Calculated properties

Q: What does LDA give for L10 PtPd (P4/mmm) (+1.5% biaxial strain in the (001) plane)?
A: The electronic density of states near the Fermi level (within about 0.2 eV) is 1.881 states/eV per atom and the Fermi-surface average of vF is 3.249 10⁵ m/s.

Task: estimate the revPBE result for trigonal TaSiC₂ (P3m1).
Answer: electronic density of states near the Fermi level (within about 0.2 eV) 0.277 states/eV per atom

Q: What does optB86b-vdW give for monoclinic Zr₃TiSi₄ (Pm) (-2% uniaxial strain along [010])?
A: The electronic density of states near the Fermi level (within about 0.2 eV) is 0.301 states/eV per atom.

Task: estimate the GGA-PBEsol result for LaAg3Si2 (P6/mmm).
Answer: electronic density of states near the Fermi level (within about 0.2 eV) 0.435 states/eV per atom